Crystal & System & Method & Remark & Negative of the energy of occupied level 24 relative to vacuum, counted from the highest, degenerate levels grouped [eV] \\
\hline
gaseous PhPO3H2 & name: phenylphosphonic acid & G0W0@ωB97X-D3(BJ)//ωB97X-D3(BJ) & not checked against measurements & 33.6 \\